First-principles data

crystal; space group; system; theory; remark; result
beta-CSi; -; Pt_C, charge state +1, 1 unpaired electron, free-carrier scattering neglected, defect concentration 1 × 10²⁰ cm⁻³; HSE06 (partly with r2SCAN force constants) + T-matrix and Boltzmann transport; "the same calculation in r2SCAN missed its lab check on dopants that give free carriers; leaves out scattering by the defect's spin or reorientation; from a small supercell, whose images affect the defect strongly"; lattice thermal conductivity κ_L at 300 K in the mass-only approximation for defect scattering 168 W/m-K
α-Al2O3; R-3c; Be on Al's site, charge +3, Be relaxed off the site, no free-carrier scattering, 1e20 defects/cm³; PBEsol (partly with r2SCAN force constants) + T-matrix and Boltzmann transport; "the same calculation in r2SCAN missed its lab check on dopants that give free carriers; the defect's scattering is probably a little low"; "κ_lat perpendicular to c at 300 K 26.6 W/m-K; c-axis lattice thermal conductivity κ_L at 300 K 27.2 W/m-K"
C; Fd-3m; Cl on C's site, charge +2, 1 unpaired electron, no free-carrier scattering; r2SCAN + T-matrix and Boltzmann transport; "this method missed its lab check on dopants that give free carriers; leaves out scattering by the defect's spin or reorientation; rough, as it's largely extrapolated to long waves"; lattice thermal conductivity κ_L (300 K, 1e21 defects/cm³) 178 W/m-K
wurtzite AlN; P63mc; P on Al's site, charge -2, P relaxed off the site, no free-carrier scattering, 1e20 defects/cm³; HSE06 (partly with r2SCAN force constants) + T-matrix and Boltzmann transport; "the same calculation in r2SCAN missed its lab check on dopants that give free carriers; the defect's scattering is probably a little low"; "κ_lat perpendicular to c at 300 K 94.1 W/m-K; c-axis lattice thermal conductivity κ_L at 300 K 103 W/m-K"